Computed values

OH-terminated m-ZrO$_2$(-111) (4.5 bridging OH nm⁻²), C atom (bonded to 3 F and C) of intact adsorbed CF3COOH, surface coverage 0.75 nm⁻²; HSE06 ΔSCF on r2SCAN+rVV10 geometries (remark: not checked against measurements; at best metastable, as a reacted form is lower; a bond of the surface opens); C 1s XPS chemical shift referenced to the C atom bonded to C and 3 F in the free CF$_3$COOH molecule -2.35 eV
Si(100)-p(2×2) (clean, buckled dimers), C atom (bonded to 2 C and O) of intact adsorbed phenol, surface coverage 0.85 nm⁻²; r2SCAN ΔSCF on r2SCAN+rVV10 geometries (remark: not checked against measurements; less sure, as electrons probably drifted into a level that the hole pulls down); core-level C 1s binding-energy shift (relative to C bonded to O and 2 C in gaseous phenol) -1.27 eV; final-state (screening) part of the C 1s shift (relative to C bonded to O and 2 C in gaseous phenol) -2.06 eV
pristine palladium (111) substrate, C atom (bonded to 3 H and Si; one of 2 alike) of intact adsorbed SiMe2(NMe2)2, surface coverage 0.95 nm⁻²; PBEsol ΔSCF on r2SCAN+rVV10 geometries (remark: not checked against measurements); C 1s CLS (reference: C bonded to 3 H and Si in gaseous BDMADMS, adsorbate-free surface WF added) -0.08 eV
hexagonal La$_2$O$_3$(0001) hydroxylated to 10.0 OH groups/nm², C atom (in C4H10Al; bonded to 3 H and C; one of 2 alike) of the adsorbed product of the step O-H* + AlEt3 → O-AlEt2* + C2H6, surface coverage 0.83 nm⁻²; PBEsol ΔSCF on r2SCAN+rVV10 geometries (remark: not checked against measurements; one of several forms of this termination; the surface is metastable, as it has a lower form; the product may have lower forms; a little less sure, as it converged slowly); E$_B$(C 1s) − E$_B$(C 1s of C bonded to 3 H and C in gaseous AlEt3) -1.61 eV
OH/H-terminated Ge(100)-(2×1) (one of each per dimer, all OH on the same side of the dimer row), C atom (in C6H18N3Ti; bonded to 3 H and N; one of 6 alike) of the adsorbed product of the step O-H* + Ti(NMe2)4 → O-Ti(NMe2)3* + HNMe2, surface coverage 0.78 nm⁻²; r2SCAN ΔSCF on r2SCAN+rVV10 geometries (remark: not checked against measurements; the product may have lower forms); core-level C 1s binding-energy shift relative to C bonded to 3 H and N in gaseous Ti(NMe2)4, a mean over 8 such atoms -0.95 eV; initial-state part of the C 1s shift (relative to C bonded to 3 H and N in gaseous Ti(NMe2)4, a mean over 8 such atoms) 0.48 eV; final-state (screening) part of the C 1s shift (relative to C bonded to 3 H and N in gaseous Ti(NMe2)4, a mean over 8 such atoms) -1.43 eV
(-111)-oriented monoclinic HfO$_2$ after surface hydroxylation (2.3 × 10¹⁴ terminal and 2.3 × 10¹⁴ bridging OH groups/cm²), C atom (in C12H30N4W; bonded to N and 3 C; C-N 1.51 Å, C-C 1.53 to 1.54 Å) of reacted W(NtBu)2(NMe2)2 (turned into C12H31N4OW (with OH from the slab, on Hf and O)), surface coverage 0.57 nm⁻²; HSE06 ΔSCF on r2SCAN+rVV10 geometries (remark: not checked against measurements; other products may be lower); core-level C 1s binding-energy shift (relative to C bonded to N and 3 C in gaseous W(NtBu)2(NMe2)2) -0.43 eV
pristine copper (111) substrate, C atom (bonded to 3 H and C; one of 6 alike) of intact adsorbed W(NtBu)2(NMe2)2, surface coverage 0.67 nm⁻²; r2SCAN ΔSCF on r2SCAN+rVV10 geometries (remark: not checked against measurements; the hole is probably overscreened in this small cell; a charge-transfer final state, so the main line may lie higher); core-level C 1s binding-energy shift (relative to C bonded to 3 H and C in gaseous W(NtBu)2(NMe2)2, after adding the adsorbate-free surface's work function) 0.21 eV; final-state (screening) part of the C 1s shift (relative to C bonded to 3 H and C in gaseous W(NtBu)2(NMe2)2, after adding the adsorbate-free surface's work function) -1.39 eV
bare (111) face of Cu$_2$O, C atom (bonded to O and 2 C, and to O of the surface) of intact adsorbed hexafluoroacetylacetone (enol), surface coverage 0.81 nm⁻²; r2SCAN ΔSCF on r2SCAN+rVV10 geometries (remark: not checked against measurements; another termination may be more stable; the surface is metastable, as it has a lower form; includes a rearrangement of the slab; at best metastable, as a reacted form is lower; less sure, as electrons probably drifted into a level that the hole pulls down); change in carbon 1s binding energy from that of carbon bonded to O and 2 C in gaseous hexafluoroacetylacetone at heavy-atom distances of 1.23, 1.43 and 1.54 Å -1.10 eV; final-state (screening) part of the C 1s shift (relative to C bonded to O and 2 C in gaseous Hhfac, 1.23, 1.43 and 1.54 Å from its heavy neighbours) -1.83 eV
pristine silver (111) substrate, C atom (in C2H5; bonded to 3 H and C) of the adsorbed product of the step ZnEt2 → ZnEt* + Et*, surface coverage 0.87 nm⁻²; PBEsol ΔSCF on r2SCAN+rVV10 geometries (remark: not checked against measurements; the product may have lower forms); C 1s core-level shift vs. C bonded to 3 H and C in gaseous DEZ (adsorbate-free surface work function added) -1.73 eV
bare Ir(111), C atom (bonded to H and 2 C) of intact adsorbed Ir(acac)3, coverage 0.63 per nm²; PBEsol ΔSCF on r2SCAN+rVV10 geometries (remark: not checked against measurements; a charge-transfer final state, so the main line may lie higher); core-level C 1s binding-energy shift (relative to C bonded to H and 2 C in gaseous Ir(acac)3, after adding the adsorbate-free surface's work function) 0.72 eV
amorphous SiO2 with 4.1 Si-CH3 per nm², C atom (in a molecule with no bond to the surface; bonded to H and 2 C; one of 5 alike) of intact adsorbed aniline, coverage 0.69 per nm²; PBEsol ΔSCF on r2SCAN+rVV10 geometries (remark: not checked against measurements; one small patch, and a learned potential made the glass); C 1s core-level shift (CLS) vs. C bonded to H and 2 C in gas-phase aniline, averaged over 5 such atoms -1.24 eV
bare (10-10) β-Si$_3$N$_4$, C atom (bonded to 2 O and C, and to Si of the surface) of intact adsorbed acetic acid, surface coverage 0.76 nm⁻²; PBEsol ΔSCF on r2SCAN+rVV10 geometries (remark: not checked against measurements; at best metastable, as a reacted form is lower; a bond of the surface opens); C 1s XPS chemical shift referenced to the C atom bonded to C and 2 O in the free AcOH molecule -2.59 eV
4H-SiC in P6$_3$mc, antisite carbon on the silicon sublattice paired with a substitutional germanium impurity at the silicon site, 4H polytype, charge 0, on the Si site with 4 C at 1.89 to 1.90 Å and the Si site with 4 C at 1.88 to 1.89 Å, atom: C with 4 C at 1.65 to 1.68 Å, part of the defect; PBEsol ΔSCF on r2SCAN geometries (remark: such values missed their lab check); C 1s core-level shift with respect to the site-averaged pristine bulk value 3.26 eV
Ru(0001), with a quarter layer of O in hcp hollows (2×2), C atom (in C7H9; bonded to H and 2 C, and to Ru of the surface; C-C 1.46 Å, C-surface Ru 2.15 Å) of the adsorbed product of the step Ru(EtCp)2 → Ru(EtCp)* + EtCp*, coverage 0.99 per nm²; RPBE ΔSCF on r2SCAN+rVV10 geometries (remark: not checked against measurements; the product may have lower forms); core-level C 1s binding-energy shift (relative to C bonded to H, 2 C and Ru in gaseous Ru(EtCp)2, the lower in binding energy of 2 such, after adding the adsorbate-free surface's work function) -0.96 eV
hydroxylated α-Al$_2$O$_3$(0001) surface with 15.3 bridging OH groups per nm², C atom (bonded to 3 H and N; one of 6 alike) of intact adsorbed In(NMe2)3, surface coverage 0.73 nm⁻²; HSE06 ΔSCF on r2SCAN+rVV10 geometries (remark: not checked against measurements); core-level C 1s binding-energy shift (relative to C bonded to 3 H and N in gaseous In(NMe2)3) -0.98 eV
0.5 ML O(3-fold hollow)/Mo(110)-(2×1), C atom (in C12H27HfO3; bonded to O and 3 C; one of 3 alike) of reacted Hf(OtBu)4 (split into C12H27HfO3 (on O) and C4H9O (on Mo)), surface coverage 0.55 nm⁻²; RPBE ΔSCF on r2SCAN+rVV10 geometries (remark: not checked against measurements; other products may be lower); core-level C 1s binding-energy shift (relative to C bonded to O and 3 C in gaseous Hf(OtBu)4, after adding the adsorbate-free surface's work function) -0.42 eV
SiO$_2$/4H-SiC(1-100), C atom (bonded to 1 C at 1.50 Å and 3 Si at 1.92 to 1.98 Å; bonded to the added C; 1.4 Å into the 4H-SiC from the interface) at C on Si's site (charge +1; spin moment 1 μB; 2.3 Å into the 4H-SiC from the interface) in a stack; r2SCAN ΔSCF on HSE06 geometries (remark: atoms' shifts narrowly missed their lab check; one small model of the interface; the mean of any spin-split line); C 1s core-level shift relative to the same atom in the defect-free structure 1.48 eV
bare amorphous InGaZnO4, C atom (in C2H6N; bonded to 3 H and N; C-N 1.45 Å; one of 2 alike) of the adsorbed product of the step Hf(NMe2)3* → Hf(NMe2)2* + NMe2* (earlier: Hf(NMe2)4 dissociates at its bond to NMe2), coverage 0.86 per nm²; PBEsol ΔSCF on r2SCAN+rVV10 geometries (remark: not checked against measurements; one small patch, and a learned potential made the glass; the product may have lower forms); C 1s core-level shift (CLS) vs. C bonded to 3 H and N in gas-phase TDMAH, averaged over 8 such atoms -0.01 eV
hydroxylated wurtzite ZnO(0001), with 5.6 bridging OH per nm², C atom (in C4H10Ga; bonded to 2 H, C and Ga; one of 2 alike) of reacted GaEt3 (split into C4H10Ga (on O) and C2H5 (on Zn)), coverage 0.92 per nm²; PBEsol ΔSCF on r2SCAN+rVV10 geometries (remark: not checked against measurements; the slab has an unscreened polarization field; other products may be lower); core-level binding-energy shift of C 1s with respect to C bonded to 2 H, C and Ga in GaEt3 vapor -2.61 eV
bare diamond(100), with symmetric dimers (2×1), C atom (in CH2AlCl; bonded to 2 H and Al, and to C of the surface) of reacted AlMe2Cl (split into CH2AlCl (on C), CH3 (on C) and H (on C)), coverage 0.99 per nm²; r2SCAN ΔSCF on r2SCAN+rVV10 geometries (remark: not checked against measurements; other products may be lower); ΔE$_B$(C 1s) relative to gaseous Me2AlCl (reference C bound to 3 H and Al) -0.60 eV; initial-state contribution to the C 1s core-level shift relative to C bonded to 3 H and Al in gaseous AlMe2Cl 1.28 eV; screening (final-state) component of the C 1s XPS shift relative to C bonded to 3 H and Al in free Me2AlCl molecules -1.88 eV
pristine tungsten (110) substrate, C atom (bonded to 2 H, C and Al, and to W of the surface; C-C 1.52 Å, C-Al 2.16 Å, C-surface W 2.44 Å) of intact adsorbed AlEt3, surface coverage 0.88 nm⁻²; PBEsol ΔSCF on r2SCAN+rVV10 geometries (remark: not checked against measurements; at best metastable, as a reacted form is lower); core-level C 1s binding-energy shift (relative to C bonded to 2 H, C and Al in gaseous AlEt3, after adding the adsorbate-free surface's work function) -0.27 eV
pristine cobalt (0001) substrate, C atom (in CH2O; bonded to 2 H and O, and to Co of the surface) of the adsorbed product of the step OMe* → H2C=O* + H* (earlier: OMe is adsorbed alone), surface coverage 1.19 nm⁻²; r2SCAN ΔSCF on r2SCAN+rVV10 geometries (remark: not checked against measurements; the product may have lower forms); core-level C 1s binding-energy shift (relative to C bonded to 3 H and O in gaseous MeOH, after adding the adsorbate-free surface's work function) -3.04 eV; initial-state part of the C 1s shift (relative to C bonded to 3 H and O in gaseous MeOH, after adding the adsorbate-free surface's work function) 1.64 eV; final-state (screening) part of the C 1s shift (relative to C bonded to 3 H and O in gaseous MeOH, after adding the adsorbate-free surface's work function) -4.68 eV
wurtzite AlN in P63mc, C on N's site next to Li on Al's site, charge -1, atom: C with 3 Al at 1.93 Å and 1 Li at 2.49 Å, part of the defect; r2SCAN ΔSCF (remark: such values missed their lab check; less sure, as charge may have moved towards the hole); ΔE$_B$(C 1s) relative to C_N (q = -1) 2.24 eV; final-state contribution to the C 1s core-level shift relative to C on the N site in charge state -1 -0.87 eV
surface-hydroxylated anatase TiO$_2$(001) (4.7 OH_t/nm²), C atom (in C9H24N3Ti; bonded to 3 H and N; one of 3 alike) of the adsorbed product of the step O-H* + Ti(NEtMe)4 → O-Ti(NEtMe)3* + HNEtMe, surface coverage 0.78 nm⁻²; HSE06 ΔSCF on r2SCAN+rVV10 geometries (remark: not checked against measurements; the real surface's full reconstruction is left out; the product may have lower forms); core-level C 1s binding-energy shift (relative to C bonded to 3 H and N in gaseous Ti(NEtMe)4, a mean over 4 such atoms) -0.29 eV